At the ωB97X-D3(BJ) level, gaseous YCl3(py) (name: trichloro(pyridine)yttrium) shows a Hirshfeld charge q(Y) of 0.64 e, a partial charge per Cl atom (Hirshfeld) of -0.32 e and a Hirshfeld group charge of pyridine of 0.34 e.

According to ωB97X-D3(BJ), gaseous Y(vinyl)3 (name: trivinylyttrium) has a Hirshfeld charge q(Y) of 0.68 e and a Hirshfeld charge on each vinyl ligand of -0.23 e.